Simulation summary

compound; symmetry; functional; avg. Bader charge (Zr) [e]; avg. Bader charge (Fe) [e]; avg. Bader charge (Au) [e]
cubic ZrFe4Au; F-43m; r²SCAN; 1.59; -0.14; -1.02